Calculated properties

crystal	functional	remark	Schottky barrier to the valence band [eV]
La3Co gate on ZrO2	r2SCAN with HSE06 band edges	a learned potential made the glass; doubtful	4.39